formula & symmetry & theory & remark & net moment [μB per atom] \\
\hline
SrNi4O8 & C2/m & r²SCAN+U & the magnetic order is undecided & 0.15 \\
RbPbAsO4 & P21/m & r²SCAN+rVV10 & - & 0.00 \\
β-lithium gallate & - & r²SCAN+rVV10 & - & 0.00 \\
gallium arsenide & I4/mmm, #139 & r²SCAN & - & 0.00 \\
LaTiN2 & P4/nmm, #129 & r²SCAN & - & 0.00 \\
Ta2SnC & P63/mmc, #194 & r²SCAN & - & 0.00 \\
ZrCl2 & P63/mmc & HSE06+D3 & - & 0.00 \\
Bi10Te3 & R-3m, #166 & r²SCAN+rVV10 & - & 0.00 \\